Calculated properties

- otherwise H-covered Si(001) with a (2×1) reconstruction, reaction SiH2Cl2(g) → SiHCl2* + H* (dissociative adsorption) at neighbouring atoms of two dimers in one row (bare Si and bare Si), 2.36 nm² cell: HSE06-D3(BJ)//r2SCAN+rVV10 (remark: r2SCAN+rVV10 missed its lab check on barriers; a barrierless path may exist) activation barrier (from the adsorbed state) 0.14 eV, transition-state energy (relative to the separated reactants) -0.44 eV, reverse barrier 2.34 eV, overall barrier (largest rise from any state to a later one) 0.14 eV
- hcp Co [P63/mmc], Si on Co's site next to a vacancy of Co, in the lowest form on its migration path: RPBE (remark: a rival form or path lies close; this method missed its lab check) relaxation volume -3.3 Å³
- the gas-phase reaction HfCp2(NEt2)2 → HfCp2(NEt2) + NEt2: PBE0-D3(BJ) Hf-N distance to the leaving ligand in the reactant 2.085 Å, total Wiberg-Mayer bond order to the leaving ligand 0.92, relaxed force constant of the bond that breaks 241 N/m, Bader charge on the leaving ligand in the reactant -0.60 e, electronic dissociation energy to unrelaxed fragments 370 kJ/mol
- gaseous ReF4⁺, triplet, cation of: rhenium tetrafluoride: ωB97M-V//ωB97X-D3(BJ) (remark: the singlet is spin-contaminated, so the true gap is probably about twice this) electronic energy of the singlet relative to the triplet 0.32 eV
- periodic stack of TiO₂ and ZrO₂ (001) layers sharing one rutile lattice, 1 and 3 cation planes in turn, stress-free, space group Cmmm, the ideal rutile cell's axes a ≤ b, single domain at 0 K and fixed strain: r2SCAN+rVV10 with PBEsol's Born charges and ε∞ (remark: this method missed its lab check; undoped rutile TiO2 comes out much too soft) permittivity between fields of ±1 MV/cm (normal to the layers) 76.3, polarization induced by 1 MV/cm (normal to the layers) 6.67 μC/cm², energy density stored at 1 MV/cm (normal to the layers) 3.26 J/cm³
- the gas-phase reaction Hf(SiH3)Cl3 → HfCl3 + SiH3: ωB97M(2)//PBE0-D3(BJ) (remark: not checked against measurements) bond dissociation enthalpy at 298 K 255.9 kJ/mol
- amorphous Si₃N₄ film surface with NH₂ and NH site densities of 4.3 and 4.3 nm⁻², respectively, reaction N-H* + HfCp(OMe)3 → N-Hf(C5H5)(OMe)2* + MeOH (HfCp(OMe)3 = (cyclopentadienyl)trimethoxohafnium), 1.16 nm² cell, gas at 10 Pa: transition-state theory on rev-vdW-DF2//r2SCAN+rVV10 (remark: this method missed its lab check on sticking probabilities; its edge-sharing tetrahedra may be unusually reactive; one patch of a glass that a learned potential made; the slab has a lower form) Arrhenius activation energy of the reaction from the adsorbed state (250 °C) 0.54 eV, log10 of the rate constant of the reaction from the adsorbed state in s⁻¹ (250 °C) 8.0, log10 of the reverse rate constant in s⁻¹ (250 °C) 12.9, log10 of the reaction probability per collision (250 °C) -6.0
- free-standing (001) slab of nonpolar orthorhombic (Pbcn) HfO₂ with 6 cation layers, indexed on a 4.9 × 5.7 × 5.2 Å cell, with 1 H2O taken up on each face per 28 Å² cell: r2SCAN on r2SCAN+rVV10 geometries (remark: not checked against measurements; sensitive to the arrangement of H) magnitude of the difference between its faces' vacuum levels 0.01 eV
- N on O's site in amorphous In-Ga-Zn oxide (In:Ga:Zn = 2:1:1), at an O site originally bonded to Zn at 1.99 Å, Zn at 2.02 Å, In at 2.15 Å, In at 2.17 Å: r²SCAN (remark: a learned potential made the glass; not checked against measurements, and a related check on crystals missed; a single hole may be bound too weakly; one site in one model) transition level below conduction band (0/-1) 0.55 eV, transition level above valence band (0/-1) 0.71 eV
- transition state of the gas-phase ligand exchange Ni(CH2CHCH2)Cp + BH3 → NiHCp + BH2CH2CHCH2, singlet path, step 1 of 2: ωB97X-D3(BJ) magnitude of the imaginary frequency 290 cm-1, Ni-B distance (additional bond between the two reactants) 2.48 Å, Ni-B Mayer bond order (additional bond between the two reactants) 0.21, total Hirshfeld charge on the first reactant's atoms 0.26 e, magnitude of the net spin population on the first reactant's atoms 0.03
- an O vacancy holding one H in amorphous InGaZnO4 (cooled at 270 K/ps), mean over sites: HSE06 (relaxed in HSE06) (remark: a learned potential made the glass; not checked against measurements; the RPA puts such levels lower in energy; leaves out sites that trap nothing, so probably too deep for the whole film; some of its traps are shallow in r2SCAN, and may ionise in a larger cell) transition level below conduction band (+1/-1) -0.54 eV, transition level below conduction band (+1/-1, after any downhill hop at each charge) -0.67 eV
- amorphous Al₂O₃ surface with an OH density of 7.2 nm⁻², reaction O-H* + InCp → O-In* + CpH (InCp = (cyclopentadienyl)indium), 1.11 nm² cell: r2SCAN+rVV10 (remark: one patch of a glass that a learned potential made; the slab has a lower form) Bader charge of the reacting O atom at the transition state -1.56 e, Bader charge of the reacting H atom at the transition state 0.45 e, Bader charge of the reacting In atom at the transition state 0.70 e
- ZB indium arsenide, F substituting for As (F_As), charge +2, F relaxed off the site, no free-carrier scattering, 1e20 defects/cm³: r2SCAN + T-matrix and Boltzmann transport (remark: this method missed its lab check on dopants that give free carriers; the host's gap nearly or wholly closes in this functional; rough, as a distortion around the defect is nearly unstable) mean phonon-defect scattering rate from the mass change alone (0.5 THz) 0.014 ns⁻¹, mean phonon-defect scattering rate from the mass change alone (1 THz) 0.31 ns⁻¹, mean phonon-defect scattering rate from the mass change alone (1.5 THz) 3.5 ns⁻¹, mean phonon-defect scattering rate from the mass change alone (2 THz) 6.5 ns⁻¹
- Al(CH₃O)I₂* → AlI₂* + CH₃O* on Al-terminated Al₃Ta(110): harmonic transition-state theory on r2SCAN+rVV10//rev-vdW-DF2 (remark: the same calculation in rev-vdW-DF2 missed its lab check on barriers; a stray imaginary mode, so a lower structure may lie near) log10 of the forward rate constant in s⁻¹ (200 °C) 2.5, log10 of the forward rate constant in s⁻¹ (300 °C) 4.4, log10 of the forward rate constant in s⁻¹ (400 °C) 5.7, log10 of the backward rate constant in s⁻¹ (300 °C, per site at unit coverages) 10.9, log10 of the reaction probability per collision from the gas (300 °C) 0.0
- cyclo[C(CH2CH3)CH2CH2CH2CH2] adsorbed on Ru(10-11): RPBE//rev-vdW-DF2 (remark: the same calculation in rev-vdW-DF2 missed its lab check) formation energy (against CH4(g) and H2(g)) 6.83 eV
- gaseous CoH(PF3)4: ωB97M-V//PBE0-D3(BJ) ground-state spin multiplicity 1